Computed values

grain-boundary Cu in fcc Al, S11 (113)[1-10] symmetric tilt boundary, one solute atom per 0.93 nm² by r2SCAN (remark: not checked against measurements) => solute energy at the most stable free-surface site on either side of the fracture, relative to substitutional solution in bulk Al (negative = segregates) -0.02 eV